orthorhombic ZnGeN2 [Pna21], (010) surface, 9.6 Å film by HSE06 => electron affinity 3.93 eV